| Formula | Theory | ΔH_f [eV atom⁻¹] |
|---|---|---|
| zircon-type tantalum orthoborate | DFT (r2SCAN) | -2.93 |